Calculated properties

With r²SCAN, we obtain for the Hf4CN3(01-18) surface (space group R-3m, No. 166) a work function of 2.33 eV.

With r2SCAN+rVV10, we obtain for the In2SnS(110) surface (space group I-42d, No. 122) an ionization potential of 4.77 eV.

With r2SCAN+U, we obtain for Cu2NiTeO6 (space group I212121, No. 24) a bulk modulus of 167 GPa.

With HSE06, we obtain for LiAlSi3O8 (space group P-1, No. 2) a calculated least direct gap of 7.31 eV.

Calculations on Na3Fe(BO3)2 (space group P21/c, No. 14) with r2SCAN+U yield a net magnetic moment of 0.00 μB per atom.

With HSE06, we obtain for Ba3Ta2O8 (space group R-3m) a calculated least direct gap of 6.10 eV, a density of 6.54 g/cm³ and an energy above competing phases of 42 meV/atom.

Calculations on MgHgTe2 (space group I-42d, No. 122) with HSE06 yield a calculated band gap of 1.63 eV.

Calculations on CaPt2Si2 (space group P4/nmm) with r²SCAN yield a density of 9.30 g/cm³, a cohesive energy of 5.57 eV/atom and a states at Fermi level of 0.406 per eV per atom.

Calculations on V3CSb (space group Cmcm, No. 63) with r²SCAN yield a volume of 13.7 Å³ per atom.

Calculations on Co2SiO4 (space group Fd-3m) with HSE06 yield a calculated least direct gap of 3.62 eV, a density of 5.17 g/cm³ and an energy above competing phases of 38 meV/atom. Experimentally, it has a density of 5.17 g/cm³ (spinel).

Calculations on the CrMoO4(010) surface (space group Cmmm, No. 65) with r²SCAN yield a surface energy of 0.97 J/m².

With r²SCAN, we obtain for the (101) surface of CoInGe (space group Pnma) a work function of 4.17 eV.

With r²SCAN, we obtain for MnCoGe (space group P63mc, No. 186) a density of 8.03 g/cm³, an energy above competing phases of 67 meV/atom, a cohesive energy of 4.11 eV/atom and a states at Fermi level of 0.34 per eV per atom.

With r2SCAN+rVV10, we obtain for Sb2TeI (space group R-3m, No. 166) a net magnetic moment of 0.00 μB per atom.

Calculations on La3RuIn (space group Pm-3m, No. 221) with r²SCAN yield a density of 6.46 g/cm³, an energy above competing phases of 81 meV/atom, a cohesive energy of 4.52 eV/atom and a states at Fermi level of 0.88 per eV per atom.

With DD-RSH-CAM with spin-orbit coupling, we obtain for anti-Ruddlesden-Popper Ca4Sb2O (space group I4/mmm) a calculated excess of the least direct gap over the band gap by DD-RSH-CAM of 0.31 eV.

Calculations on WMoO4 (space group P-1, No. 2) with HSEsol yield a calculated least direct gap of 0.62 eV and a density of 8.73 g/cm³.

With r2SCAN+U, we obtain for post-spinel NaMn2O4 a formation energy of -2.01 eV per atom.

With r2SCAN+rVV10, we obtain for LiBeAs (space group P4/nmm, No. 129) a bulk modulus of 58 GPa.

Calculations on Rb2Sb2Te5 (space group P-1) with r2SCAN+rVV10 yield a net magnetic moment of 0.00 μB per atom.

Calculations on AlTaO4 (space group C2/m, No. 12) with G0W0 with the Bethe-Salpeter equation (from r2SCAN) (remark: estimated for the indirect exciton, with the direct one at 5.71 eV) yield a calculated optical gap by G0W0 and the Bethe-Salpeter equation of 5.40 eV.

With r²SCAN, we obtain for BiMoO4 (space group P-1, No. 2) a formation energy of -1.75 eV per atom.

With r²SCAN, we obtain for the Mn4Fe2Ga3(01-12) surface (space group P-3m1, No. 164) a work function of 4.19 eV.

With full matrix elements in PBEsol, on HSE06's bands, we obtain for PdP2 (space group C2/c, No. 15) (carriers: electrons) an electron mobility from full matrix elements of 1400 cm²/(V s).

With r²SCAN, we obtain for Mn3Pd5Sn2 (space group R-3m) a largest atomic moment of 4.20 μB, a magnetisation of 0.00 T, a size of the spin polarisation at Fermi level of 0.00 % and a lead of parallel spins over the best other order of -28 meV per magnetic atom.

With r2SCAN+rVV10, we obtain for Ba4BiAsO (space group I4mm) a density of 5.74 g/cm³, an energy above competing phases of -5 meV/atom and a cohesive energy of 4.25 eV/atom.

With r2SCAN, harmonic, we obtain for MgZr2H6 (space group R-3m, No. 166) (element: H) a root-mean-square displacement of H along one axis at 298 K by r2SCAN of 0.135 Å.

Calculations on TeSe (space group P1, No. 1) with diffusion Monte Carlo on cohesion (with LDA's fixed nodes, against r2SCAN+rVV10) yield a correction by diffusion Monte Carlo to the cohesive energy of -0.17 eV per atom.

With r²SCAN, we obtain for Fe6Zn5 (space group C2/m, No. 12) a density of 7.69 g/cm³, an energy above competing phases of 116 meV/atom, a cohesive energy of 3.12 eV/atom and a states at Fermi level of 0.55 per eV per atom.

With HSE06, we obtain for PtAs2 (space group C2/c, No. 15) a calculated least direct gap of 1.49 eV, a density of 9.56 g/cm³ and an energy above competing phases of 153 meV/atom. Experimentally, PtAs2 (sperrylite, Pa-3) has a density of 10.58 g/cm³ (natural crystal).

With r²SCAN, we obtain for Ca3CrN3 (space group Cmcm, No. 63) a density of 3.30 g/cm³, an energy above competing phases of -51 meV/atom and a cohesive energy of 4.53 eV/atom.

Calculations on Ti2Ta2NbC5 (space group R3m, No. 160) with r²SCAN yield a formation energy of -0.81 eV per atom.